Computed values

r2SCAN meta-GGA gives Al6Am4O12Te (I-43m) an average Al Bader charge of 2.57 e, an average Am Bader charge of 1.54 e, an average O Bader charge of -1.68 e and an average Te Bader charge of -1.36 e.